{"compound": "LiIrPb₂O₆", "space_group": "#146", "system": "point defect Liᵢ⁰, 30-site supercell", "method": "DFT-PBEsol", "N(E) within ~0.4 eV of EF [states/eV per atom]": 0.410}
{"compound": "Ba₂SrAg₃O₆", "space_group": "#12", "method": "vdW-DF", "N(E) within ~0.4 eV of EF [states/eV per atom]": 0.304, "ΔH_mix relative to SrAgO₂ (P4/mmm) and BaAgO₂ (P4/mmm) [meV atom⁻¹]": 5.742}
{"compound": "UFeAs₂", "space_group": "#129", "method": "DFT-PBEsol", "N(E) within ~0.4 eV of EF [states/eV per atom]": 1.657, "spin polarization near the Fermi level [%]": 10.91}
{"compound": "Ca2Ru3CoGe4", "space_group": "P-4m2", "system": "neutral Co-on-Ru antisite (site 2 of 3), 30-atom cell", "method": "DFT-PBEsol", "N(E) within ~0.4 eV of EF [states/eV per atom]": 0.585}
{"compound": "CuMn₂Se₄", "space_group": "#227", "system": "point defect Se_Cu⁰, 28-site supercell", "method": "r2SCAN+rVV10", "N(E) within ~0.4 eV of EF [states/eV per atom]": 0.349, "spin polarization near the Fermi level [%]": 88.93, "net magnetic moment of the simulation cell (spin only) [μ_B]": 29, "largest atomic spin magnetic moment [μ_B]": 3.930}
{"compound": "TaMo4", "space_group": "I4/mmm", "system": "W substituting for Mo (8-fold site), 1 in 20", "method": "DFT (LDA)", "N(E) within ~0.4 eV of EF [states/eV per atom]": 0.501}
{"compound": "La₄YSe₅", "space_group": "#139", "system": "point defect Cl_Se (next to 6 La), on 1 of 25 sublattice sites", "method": "DFT (LDA)", "N(E) within ~0.4 eV of EF [states/eV per atom]": 0.515}
{"compound": "VPtSe₃Te", "system": "point defect I_Se (site 3 of 3) in a sheet, 16.7% I doping", "method": "PBEsol+SOC", "N(E) within ~0.4 eV of EF [states/eV per atom]": 0.486, "net magnetic moment of the simulation cell (spin only) [μ_B]": 1.922, "largest atomic spin magnetic moment [μ_B]": 1.137, "magnitude of the largest atomic orbital magnetic moment [μ_B]": 0.019}
{"compound": "WTiMo2S8", "space_group": "P3m1", "system": "Cr substituting for Mo (site 1 of 2), 1 in 6", "method": "r2SCAN+D3(BJ)", "N(E) within ~0.4 eV of EF [states/eV per atom]": 0.143}
{"compound": "damiaoite (PtIn₂)", "system": "point defect Na_Pt, on 1 of 8 sublattice sites", "method": "TM", "N(E) within ~0.4 eV of EF [states/eV per atom]": 0.403}
{"compound": "Y2PdGa", "space_group": "P21/m", "system": "Zn substituting for Pd, 1 in 8", "method": "DFT (r2SCAN)", "N(E) within ~0.4 eV of EF [states/eV per atom]": 0.674}
{"compound": "CaMg₈Rh₄", "space_group": "#139", "system": "point defect Pd_Rh, 25% Pd doping", "method": "MS2", "remark": "doubtful: the average over energy may be far from the value at the Fermi level itself, and can even change the other way", "N(E) within ~0.4 eV of EF [states/eV per atom]": 0.441}